DFT results

According to HSE06, YMn3(BO3)4 [R3, no. 146] has a calculated least direct gap of 2.73 eV.
According to HSE06, Rb3Sc2UTe6 [C2/m, no. 12] has a calculated least direct gap of 1.26 eV.
At the HSE06 level, AgZnF4 [P2_1/c, no. 14] shows a calculated least direct gap of 2.78 eV.
According to HSE06, YCuSe2 [P2_1/c, no. 14] has a calculated least direct gap of 1.79 eV and a calculated band gap with spin-orbit coupling of 1.74 eV.
According to HSE06, Li2UTiS4 [P2/m, no. 10] has a calculated least direct gap of 0.98 eV.
At the HSE06 level, Sr2GeTe2S2 [P2_1/m, no. 11] shows a calculated least direct gap of 1.39 eV, a calculated band gap with spin-orbit coupling of 0.98 eV and a calculated least direct gap with spin-orbit coupling of 1.31 eV.
At the HSE06 level, CaGaSb [Pnma] shows a calculated least direct gap of 0.80 eV, a calculated band gap with spin-orbit coupling of 0.40 eV and a calculated least direct gap with spin-orbit coupling of 0.78 eV.
At the HSE06 level, Sr3LuIrO6 [R-3c, no. 167] shows a calculated least direct gap of 3.76 eV, a calculated band gap with spin-orbit coupling of 3.65 eV and a calculated least direct gap with spin-orbit coupling of 3.66 eV.
According to HSE06, SrCuN [Pnma, no. 62] has a calculated least direct gap of 1.15 eV and a calculated band gap with spin-orbit coupling of 1.14 eV.
According to HSE06, K3Sr2TcO6 [C2/m, no. 12] has a calculated least direct gap of 1.79 eV.
According to r²SCAN+rVV10, SrSn3Te4 [P4/mmm] has a calculated least direct gap of 0.37 eV and a calculated band gap with spin-orbit coupling of 0.11 eV.
At the HSE06 level, C9H13N3OSSn [P21] shows a calculated least direct gap of 3.06 eV, a calculated band gap with spin-orbit coupling of 3.03 eV and a calculated least direct gap with spin-orbit coupling of 3.06 eV.
According to HSE06, PdPO4·H2O [C2/c, no. 15] has a calculated least direct gap of 2.77 eV.
According to r2SCAN, Pr2Ti3O8Cl2 [Pbcn] (remark: 4f levels left out) has a calculated least direct gap of 3.53 eV.
According to HSE06, Yb2Te2S2O13 [P-1, no. 2] has a calculated least direct gap of 4.30 eV.
At the HSE06 level, Sr3Te4O11 [P-1, no. 2] shows a calculated least direct gap of 4.42 eV, a calculated band gap with spin-orbit coupling of 4.36 eV and a calculated least direct gap with spin-orbit coupling of 4.40 eV.